Na2BiNbO6 (space group P2_1/c), start: r²SCAN, carriers: electrons | G0W0@r²SCAN, with spin-orbit coupling where it matters, averaged at 300 K, over all directions | mean effective mass of conduction electrons from one-shot GW: 0.40 mₑ